DFT results

* hydrogen-free silicon oxycarbide glass with 9 atomic percent carbon (simulated as Si$_{42}$C$_{10}$O$_{64}$), reaction Si-C + HBr → Si-Br + H-C of one molecule with one Si-C bond, at one 1.97 Å bond picked for a low product, with the attacked Si bonded to 3 O and 1 C, and the leaving C to 4 Si at angles of 100°, 110° and 111° to the bond, in the product: r2SCAN+rVV10 (remark: the glass is a bond-switching model) distance from the attacked Si to the leaving C 4.49 Å, distance from the attacked Si to the molecule's Br 2.19 Å, distance from the molecule's Br to the transferred H 5.14 Å, distance from the leaving C to the transferred H 1.10 Å
* a-SiC:H (42 at.% H, Si$_{40}$C$_{44}$H$_{60}$), reaction Si-CH3 + HBr → Si-Br + CH4 of one molecule with one Si-CH3 bond, at one 1.86 Å bond picked as typical, with the attacked Si bonded to 4 C, and the leaving C to 3 H and 1 Si at angles of 107°, 113° and 114° to the bond, with the molecule beside it, before it reacts: r2SCAN+rVV10 (remark: the glass is a bond-switching model) distance from the attacked Si to the leaving C 1.86 Å, distance from the attacked Si to the molecule's Br 4.80 Å, distance from the molecule's Br to the transferred H 1.48 Å, distance from the leaving C to the transferred H 3.42 Å